| formula | case | functional | remark | result |
|---|---|---|---|---|
| elementary step CH₃C(C)(CH₃)NH₂* + * → CH₃C(C)CH₃* + NH₂* on Mo(110) | - | optB88-vdW//rev-vdW-DF2 | the same calculation in rev-vdW-DF2 missed its lab check | activation energy from the adsorbed reactant 0.62 eV |
| elementary step AlI* → Al* + I* on Al/Sc-terminated Al₃Sc(111) | - | optB88-vdW//rev-vdW-DF2 | the same calculation in rev-vdW-DF2 missed its lab check | activation energy from the adsorbed reactant 0.02 eV; saddle-point energy with respect to the gaseous reactant -2.06 eV |
| elementary step CH₃C(CH)CHC(CH₂)CH₃* + * → CH₃C(CH)CHC(CH)CH₃* + H* on Ru(10-15) | - | r2SCAN+rVV10//rev-vdW-DF2 | the same calculation in rev-vdW-DF2 missed its lab check | activation energy from the adsorbed reactant 0.37 eV |
| Ti(cyclo[CCHCHCHCHCH])(C₆H₆)* → Ti(C₆H₆)* + cyclo[CCHCHCHCHCH]* on Al-terminated Al₃Ti(110) | - | r2SCAN+rVV10//rev-vdW-DF2 | the same calculation in rev-vdW-DF2 missed its lab check | activation energy from the adsorbed reactant 0.08 eV |
| decomposition of chemisorbed or physisorbed AlI₃ to surface-bound AlI₂ and I on Al/Co-terminated CoAl(110) | - | optB88-vdW//rev-vdW-DF2 | the same calculation in rev-vdW-DF2 missed its lab check; an adsorbate has partly split; it probably has a faster way to split | activation energy from the adsorbed reactant 0.08 eV |
| elementary step CH₃C(C)CH₃* + * → CH₃C(C)CH₂* + H* on Ir(111) | - | RPBE//rev-vdW-DF2 | - | activation energy from the adsorbed reactant 0.89 eV |
| NHNH(ads) → 2 NH(ads) on HfN(100) with Hf/N termination | - | r2SCAN+rVV10//rev-vdW-DF2 | the same calculation in rev-vdW-DF2 missed its lab check; the program warned about an electronic state | activation energy from the adsorbed reactant 1.07 eV; saddle-point energy with respect to the gaseous reactant -2.42 eV |
| the reaction CHNH2* → NH2* + CH* on Al-terminated Al3Ta(110) | - | r2SCAN+rVV10//rev-vdW-DF2 | the same calculation in rev-vdW-DF2 missed its lab check | activation energy from the adsorbed reactant 0.73 eV |
| the reaction CH3C(CH3)NCHC* → CH3C(CH2)NCHC* + H* on Si-terminated CoSi2(111) | - | optB88-vdW//rev-vdW-DF2 | the same calculation in rev-vdW-DF2 missed its lab check | activation energy from the adsorbed reactant 0.85 eV |
| elementary step RhH(CO)₂* + * → Rh(CO)₂* + H* on Rh(111) | - | rev-vdW-DF2 | this method missed its lab check | activation energy from the adsorbed reactant 0.19 eV |
| C₂H₆* → C₂H₅* + H* step on the Si-terminated PtSi(011) slab (axes b < a < c) | - | RPBE//rev-vdW-DF2 | the reactant is unbound in this method, so this means little | activation energy from the adsorbed reactant 1.39 eV |
| dissociation of adsorbed SiI₃OH into SiI₂OH* and I* on Si-terminated t-WSi₂(112) (tetragonal) | - | optB88-vdW//rev-vdW-DF2 | the same calculation in rev-vdW-DF2 missed its lab check | activation energy from the adsorbed reactant 0.19 eV; saddle-point energy with respect to the gaseous reactant -0.72 eV |
| W(110): cyclo[CCHCH(O)CH₂CH₂CH]* → cyclo[CCCH₂CH₂CH(O)CH]* + H* | - | r2SCAN+rVV10//rev-vdW-DF2 | the same calculation in rev-vdW-DF2 missed its lab check | activation energy from the adsorbed reactant 0.29 eV |
| the reaction SiO* → O* + Si* on Ni-terminated δ-Ni2Si(100) (axes b < a < c) | - | optB88-vdW//rev-vdW-DF2 | the same calculation in rev-vdW-DF2 missed its lab check | activation energy from the adsorbed reactant 0.79 eV; saddle-point energy with respect to the gaseous reactant -1.54 eV |
| elementary step CHCC* + * → CCC* + H* on Ni(111) | - | r2SCAN+rVV10//rev-vdW-DF2 | the same calculation in rev-vdW-DF2 missed its lab check | activation energy from the adsorbed reactant 1.14 eV |
| elementary step CHC(O)CF(O)O* + * → CHCO* + OCFO* on Cu(111) | - | RPBE//rev-vdW-DF2 | - | activation energy from the adsorbed reactant 0.57 eV |
| reaction Co(Me-amd)2* → Co(CH3NC(CH3)NCH2)(Me-amd)* + H* on Co/Si-terminated CoSi(100) precovered with 6.4 Cl per nm² | 1.56 nm² cell, Me-amd: N,N'-dimethylacetamidinate | r2SCAN+rVV10//rev-vdW-DF2 | the same calculation in rev-vdW-DF2 missed its lab check on clean surfaces' barriers; the energy of spin polarization is rev-vdW-DF2's; the slab's lower magnetic state isn't used; may be bound too weakly, as this method favours another spin | activation energy from the adsorbed reactant 1.15 eV; saddle-point energy with respect to the gaseous reactant -1.48 eV |
| Al(CH₃CH(CH₃)O)Cl dissociation to Al(CH₃CH(CH₃)O) + Cl on γ-TiAl(110) (Al-terminated, all species adsorbed) | - | RPBE//rev-vdW-DF2 | - | activation energy from the adsorbed reactant 0.67 eV |
| RhI* → Rh* + I* step on the mixed Al–Rh-terminated RhAl(110) slab | - | RPBE//rev-vdW-DF2 | - | activation energy from the adsorbed reactant 0.31 eV |
| elementary step Co(CO)₃* + * → Co(CO)₂* + CO* on Co(0001) | - | r2SCAN+rVV10//rev-vdW-DF2 | the same calculation in rev-vdW-DF2 missed its lab check; a ligand is bound by another atom than usual; the program warned about an electronic state | activation energy from the adsorbed reactant 0.31 eV |
| CO* -> C* + O* on Si-terminated NbSi₂(10-12) | - | RPBE//rev-vdW-DF2 | - | activation energy from the adsorbed reactant 1.43 eV; saddle-point energy with respect to the gaseous reactant 0.41 eV |
| dissociation of adsorbed RuF₅ into adsorbed RuF₄ and adsorbed F on the Ru/Si-terminated (110) surface of CsCl-type RuSi | - | r2SCAN+rVV10//rev-vdW-DF2 | the same calculation in rev-vdW-DF2 missed its lab check | activation energy from the adsorbed reactant 0.78 eV; saddle-point energy with respect to the gaseous reactant -3.76 eV |
| elementary step AlI* → Al* + I* on Al/Ni-terminated NiAl(110) | - | rev-vdW-DF2 | this method missed its lab check | activation energy from the adsorbed reactant 0.65 eV; saddle-point energy with respect to the gaseous reactant -1.77 eV |
| decomposition of chemisorbed or physisorbed TiBr₃ to surface-bound TiBr₂ and Br on N/Ti-terminated TiN(100) | - | RPBE//rev-vdW-DF2 | - | activation energy from the adsorbed reactant 0.72 eV |
| H elimination from cyclo[CH₂CH₂CH₂CH₂CH]* to give cyclo[CH₂CH₂CH₂CHCH]* + H* on the Si-terminated (011) face of RhSi in the MnP structure (b < a < c) | - | optB88-vdW//rev-vdW-DF2 | the same calculation in rev-vdW-DF2 missed its lab check | activation energy from the adsorbed reactant 1.25 eV |
| dissociation of adsorbed CH₂NH₂ into CHNH₂* and H* on Si-terminated t-MoSi₂(112) (tetragonal) | - | RPBE//rev-vdW-DF2 | - | activation energy from the adsorbed reactant 1.67 eV |
| elementary step CH₂CO* + * → CH₂* + CO* on Pt(111) | - | r2SCAN+rVV10//rev-vdW-DF2 | the same calculation in rev-vdW-DF2 missed its lab check | activation energy from the adsorbed reactant 0.96 eV; saddle-point energy with respect to the gaseous reactant -1.15 eV |
| transfer of CH₃CH(CH₂)CH₃ from adsorbed Al(CH₃CH(CH₂)CH₃)F to the Al-terminated RuAl(100) surface leaving adsorbed AlF | - | RPBE//rev-vdW-DF2 | - | activation energy from the adsorbed reactant 0.90 eV |
| surface decomposition of Al(CH₃)Cl* to Al(CH₃)* + Cl* on the Al termination of θ-CuAl₂(001) | - | rev-vdW-DF2 | this method missed its lab check | activation energy from the adsorbed reactant 0.43 eV |
| SiFI₂(ads) → SiFI(ads) + I(ads) on Si-terminated NiSi₂(111) | - | optB88-vdW//rev-vdW-DF2 | the same calculation in rev-vdW-DF2 missed its lab check | activation energy from the adsorbed reactant 0.67 eV |
| CH₃I* dissociation into CH₃* and I* on the Si-terminated C49-TiSi₂(021) surface (a < c < b) | - | r2SCAN+rVV10//rev-vdW-DF2 | the same calculation in rev-vdW-DF2 missed its lab check | activation energy from the adsorbed reactant 0.63 eV; saddle-point energy with respect to the gaseous reactant 0.09 eV |
| SiH₂N(CH₃)₂(ads) → SiHN(CH₃)₂(ads) + H(ads) on Si-terminated TaSi₂(10-12) | - | optB88-vdW//rev-vdW-DF2 | the same calculation in rev-vdW-DF2 missed its lab check | activation energy from the adsorbed reactant 0.55 eV |